{"compound": "Ca3IrZn2", "space_group": "Pnma", "method": "r²SCAN", "mean Bader atomic volume of calcium [Å^3]": 16.5, "mean Bader atomic volume of iridium [Å^3]": 34.6, "mean Bader atomic volume of zinc [Å^3]": 34.4}